crystal & symmetry & case & functional & remark & surface energy [J/m2] \\
\hline
Hf4TiN5 & I4/m & (001) surface, 8.9 Å film & vdW-DF3-opt2 & doubtful: it includes the strain energy of another functional's geometry & 1.86 \\
Zr$_2$PtNi$_2$(100) & P4/mbm & film 10.3 angstroms in thickness & MACE-MPA-0 (machine-learned potential) & - & 1.84 \\
Sn$_6$S$_2$SeTe$_3$(010) & C2/m & film 12.9 angstroms in thickness & LAK & doubtful: it includes the strain energy of another functional's geometry & -0.11 \\
Zr$_4$PdAu(110) & P4/mmm & film 4.7 angstroms in thickness & DFT-PBEsol & - & 1.82 \\
Ca4In2O & I41/amd & (001) surface, 20.5 Å film & DFT-PBEsol & - & 0.80 \\
TaRu5Si4 & P4/mmm & (110) surface, 4.1 Å film & HISS & doubtful: it includes the strain energy of another functional's geometry & 2.40 \\
lead(II) selenide(11-20) & P6$_3$/mmc & film 6.3 angstroms in thickness & BLYP & doubtful: it includes the strain energy of another functional's geometry & 0.35 \\
Mg4IrPtIn2 & P-6m2 & (11-20) surface, 9.2 Å film & DFT-HSE06 & doubtful: it includes the strain energy of another functional's geometry & 1.05 \\
ZrTi$_2$Ni$_9$(0001) & R-3m & film 6.2 angstroms in thickness & DFT-PBEsol & - & 2.56 \\
CoNi$_3$(110) & P4/mmm & film 3.5 angstroms in thickness & MEAM (force field) & - & 1.92 \\
Ti2NbGe6 & C222 & (001) surface, 20.2 Å film & r²SCAN+D3(BJ) & - & 2.04 \\
LiScPdGe(110) & F-43m & film 6.6 angstroms in thickness & r²SCAN-L & doubtful: it includes the strain energy of another functional's geometry & 1.09 \\
MgZnS$_2$(11-20) & P3m1 & film 3.9 angstroms in thickness & PET-OMat-S (machine-learned potential) & - & 0.37 \\
MoPd$_7$(100) & I4/mmm & film 7.8 angstroms in thickness & MEAM (force field) & - & 1.81 \\
RhIn$_2$(111) & Fm-3m & film 7.2 angstroms in thickness & DFT-HSE06 & doubtful: it includes the strain energy of another functional's geometry & 0.93 \\
BaH$_4$O$_2$Br$_2$(001) & C2/c & film 3.8 angstroms in thickness & HSE12s & doubtful: it includes the strain energy of another functional's geometry & 0.17 \\
Mg$_2$Cd$_3$S$_3$Te$_2$(11-20) & R3m & film 8.5 angstroms in thickness & DFT-r2SCAN & - & 0.33 \\
AgCu2AuSn2 & Cmcm & (010) surface, 6.3 Å film & r²SCAN+SOC & doubtful: it includes the strain energy of another functional's geometry & 0.58 \\
ScAgCuIn(110) & F-43m & film 9.2 angstroms in thickness & DFT-PBEsol & - & 1.35 \\
RhPtGe(110) & F-43m & film 8.1 angstroms in thickness & PET-OMat-S (machine-learned potential) & - & 1.47 \\
SrZnSn$_2$(110) & P2$_1$/m & film 9.8 angstroms in thickness & DFT-r2SCAN & doubtful: the cells may differ in a second way, such as a distortion that only some of them made, so their differences needn't come from the stated change & 0.55 \\
BaSiTe$_3$(100) & P-1 & film 22.6 angstroms in thickness & DFT-HSE06 & doubtful: it includes the strain energy of another functional's geometry & 0.08 \\
VW$_2$(001) & I4/mmm & film 4.6 angstroms in thickness & DFT (LDA) & - & 4.74 \\
Sc$_2$PtPd(110) & Fm-3m & film 9.2 angstroms in thickness & MS-PBEl & doubtful: it includes the strain energy of another functional's geometry & 1.26 \\
Hf2PdP2 & P63/mmc & (10-10) surface, 13.5 Å film & MACE-MPA-0 (machine-learned potential) & - & 1.70 \\
RuCrP$_2$(010) & Pmc2$_1$ & film 12.2 angstroms in thickness & DFT-PBEsol & - & 2.64 \\
MgScZnIn(110) & F-43m & film 21.6 angstroms in thickness & rMS-RPBEl & doubtful: it includes the strain energy of another functional's geometry & 0.84 \\
BaPdZnSb2 & P4/nmm & (110) surface, 7.1 Å film & vdW-DF2 & doubtful: it includes the strain energy of another functional's geometry & 0.44 \\
Fe$_3$As(0001) & P6$_3$/mmc & film 4.2 angstroms in thickness & BEEF-vdW & doubtful: it includes the strain energy of another functional's geometry & 1.37 \\
RbLiSe(100) & P4/nmm & film 11.4 angstroms in thickness & SCAN & doubtful: it includes the strain energy of another functional's geometry & 0.39 \\
Sr$_6$MgAg(100) & I4/mmm & film 14.3 angstroms in thickness & MACE-MPA-0 (machine-learned potential) & - & 0.32 \\
RhPd$_2$In$_6$(10-10) & P-3m1 & film 7.8 angstroms in thickness & DFT-PBEsol & - & 1.07 \\